compound  case  functional  remark  result
interstitial Rh in amorphous Ge2As3Se5  averaged over the lowest-energy site in each cell  PBEsol on r2SCAN geometries  not checked against measurements; a learned potential made the glass; the guest binds to a flaw of the glass in some cells  (+1/-1) transition level above the valence band 0.44 eV
β-Si3N4(0001) terminated with 6.0 NH2 and 6.0 NH groups per nm²  reaction N-H* + TaCl5 → N-TaCl4* + HCl (first ligand exchange), 1.50 nm² slab cell  HSE06-D3(BJ)//r2SCAN+rVV10  not checked against measurements; other bonds change too  reaction energy after desorption of the gaseous product, relative to the separated reactants -1.30 eV
bare Ir(111)  band of the skeletal bend at CH bonded to two C and Ru (the lower in wavenumber of 2 such; 3 modes per cell) at the reacting site after the step Ru(EtCp)2 → C14H17Ru* + H* (Ru(EtCp)2 dissociates at a C-H bond of an ethyl's CH3), 1.0 nm² cell  r2SCAN+rVV10  the product may have lower forms  band composition (share of the assigned motion) 37 %
Si–Si oxidation reaction between the HO2⁻ anion and the Si(SiH3)(OH)2–SiH3 molecular cluster model of silicon in water  2 additional explicit water molecules, 1 M etchant, stepwise oxidation  ωB97M-V/SMD//B3LYP-D4  this method missed its lab check  ΔG‡ at 25 °C (maximum rise in G from the reactants or any prior minimum) 17.9 kJ mol⁻¹; log10 k (Eyring, per bond, k in s⁻¹, 25 °C, 1 M etchant) 9.7